First-principles data

1. CuPd3 (space group P6_3/mmc, No. 194), (0001) surface plane, t_film = 8.9 Å: r²SCAN mean distance to the nearest neighbour 2.676 Å, distance between the film's outermost nuclei 6.705 Å, shortest distance between two atoms 2.666 Å